Computed values

In₂Ga₂S₃Se (space group R3m), neutral Se vacancy, 32-atom cell, from the pure elements by SevenNet-0+D3(BJ) (machine-learned potential) (remark: doubtful) → formation energy 2.34 eV
SrYGa₄ (space group I4̄m2), (100)-oriented surface, 8.4 Å film by hybrid DFT (HSE06) (remark: doubtful: it includes the strain energy of another functional's geometry) → surface energy 1.01 J/m2